crystal  space group  case  experiment  method  remark  result
CrB-type vanadium monoboride  Cmcm, #63  uniaxial [010] strain of -4.5%, laterally clamped  -  r2SCAN+rVV10  -  average DOS within approximately ±0.2 eV of the Fermi level 0.266 states/eV per atom; Fermi velocity averaged over the Fermi surface 3.922 10⁵ m/s
Fe3Pt  P2/m  -  -  rev-vdW-DF2  -  formation energy per atom 0.0 eV/atom
Pb5 S8 Zn3  Pm, #6  -  -  GGA-PBEsol  -  CBM effective mass 0.37 mₑ
Pt1 Rh1 V4  F-43m, #216  biaxially strained by +1.2% in the (001) plane  -  r²SCAN  -  D_calc 10.29 g/cm³; mean nearest-neighbour (NN) spacing 2.544 Å; smallest first-neighbour distance of rhodium 2.810 Å; longest Rh–X distance (X = first-shell neighbor) 2.974 Å; out-of-plane strain normal to (001) -1.345 %
V3 W1  Immm, #71  -  -  vdW-DF  -  average DOS within approximately ±0.2 eV of the Fermi level 1.366 states/eV per atom; Fermi velocity averaged over the Fermi surface 3.483 10⁵ m/s
Ba1 Sb3  P2_1/c, #14  -  -  B1WC  -  theoretical bandgap energy 1.0 eV
lanthanum zirconate (La2Zr2O7)  P2_1, #4  -  La2Zr2O7 (Fd-3m): static permittivity = 25 (ceramic)  r²SCAN  -  static k value 30
Ge1 Ni2 Pt1 Sc4  R-3m, #166  -  -  r2SCAN+rVV10  -  formation energy per atom -0.8 eV/atom
Hf1 O6 Pb1 Sn2  R3, #146  -  -  LDA  -  theoretical direct gap Eg,dir 1.109 eV
C12H10Cl2HgN2O4  P-1, #2  P = 0.5 GPa  -  DD-PBE0  -  theoretical bandgap energy 4.8 eV
Ba1 F6 Na1 V1  P312, #149  -  -  r2SCAN+SOC  -  theoretical bandgap energy 1.1 eV
Co3 Ni2 Pt1  P2/m, #10  +1.5% strain applied along the [010] axis  -  GGA-PBEsol  -  magnetic moment per atom 1.1 μB/atom
PbCu3Te2Se2  Fmm2  -  -  rMS-RPBEl  -  average DOS within approximately ±0.2 eV of the Fermi level 0.500 states/eV per atom
rhombohedral BiFeO3  R3c  -  -  r2SCAN+rVV10  doubtful  mh* (harmonic average over directions) 4.044 mₑ
Ge2 Hf1 Ta1 V2  P4mm, #99  -  -  r²SCAN  -  elastic stiffness constant C33 360.1 GPa; elastic stiffness constant C44 81.99 GPa; VRH Poisson's ratio 0.323
Fe1 In1 Ru1 Ta1  F-43m, #216  -  -  r²SCAN  -  formation energy per atom -0.1 eV/atom
Au3 In2 Ni4  C2/m, #12  biaxially strained by -2% in the (001) plane  -  r²SCAN  -  unit cell dimension a 7.865 Å; b-axis lattice constant 4.021 Å; cell length c 8.377 Å; D_calc 13.35 g/cm³; mean nearest-neighbour (NN) spacing 2.617 Å; smallest first-neighbour distance of indium 2.623 Å
LuCuO2  R-3m  -  -  DSH  -  theoretical direct gap Eg,dir 5.091 eV
Al1 Ga2 Gd1 Ni4  R-3m, #166  -  -  MS-PBEl  -  average DOS within approximately ±0.2 eV of the Fermi level 0.512 states/eV per atom; spin polarisation in the vicinity of the Fermi level -8.84 %; largest atomic spin magnetic moment 6.918 Bohr magnetons
Ag1 Au1 Zr1  I4mm, #107  -  -  r²SCAN  -  D_calc 11.68 g/cm³; mean nearest-neighbour (NN) spacing 2.891 Å; unit cell dimension a 3.564 Å; cell length c 8.865 Å; average distance from the Zr site to its 10 nearest neighbors 2.934 Å
Pb5HgS3Te3  P3m1  -  -  GGA-PBEsol  -  theoretical direct gap Eg,dir 0.435 eV
Co1 Ni2 Ru5  I4/mmm, #139  P = 4 GPa  -  r²SCAN  -  unit cell dimension a 5.209 Å; cell length c 7.314 Å; D_calc 11.41 g/cm³; mean nearest-neighbour (NN) spacing 2.595 Å; smallest first-neighbour distance of nickel 2.595 Å; longest Ni–X distance (X = first-shell neighbor) 2.604 Å
Bi4 Ga5 In1 P2  P3m1, #156  -  -  r²SCAN  -  average DOS within approximately ±0.4 eV of the Fermi level 0.127 states/eV per atom
Nb3Sb  Pm-3n  +2% uniaxial strain along [001]  unstrained Nb3Sb (β-W, Pm-3n): density = 9.126 g/cm³  r²SCAN  -  D_calc 8.950 g/cm³; mean nearest-neighbour (NN) spacing 2.715 Å; smallest first-neighbour distance of antimony 2.940 Å; longest Sb–X distance (X = first-shell neighbor) 2.992 Å; mean ε_trans -0.452 %